{"compound": "β-tungsten diphosphide(010)", "system": "22.2 Å thick", "method": "DFT-LDA", "WF [eV]": 5.12}
{"compound": "Hf3Ge2(100)", "space_group": "No. 127", "system": "10.7 Å thick", "method": "DFT-LDA", "WF [eV]": 4.11}
{"compound": "Ni4LuAs2(001)", "space_group": "No. 136", "system": "9.3 Å thick", "method": "DFT (PBEsol)", "WF [eV]": 4.45}
{"compound": "ordered Mo0.75W0.25Te2", "system": "ultrathin sheet", "method": "revPBE", "WF [eV]": 4.34}
{"compound": "ordered MoS0.75Te1.25", "space_group": "No. 6", "system": "ultrathin sheet, 1 layer thick", "method": "PBE+D3(BJ)", "remark": "doubtful", "WF [eV]": 4.33}
{"compound": "GaSe (gallium(II) selenide)", "system": "gallium-site zinc in a sheet, 1 out of 18", "method": "DFT (PBE)", "remark": "doubtful", "WF [eV]": 5.46}
{"compound": "ordered Hf0.5Zr0.5N(11-20)", "space_group": "No. 187", "system": "4.7 Å thick", "method": "DFT (PBE)", "WF [eV]": 3.63}
{"compound": "ZrSiC2(11-20)", "space_group": "No. 156", "system": "5.0 Å thick", "method": "DFT-LDA", "WF [eV]": 3.80}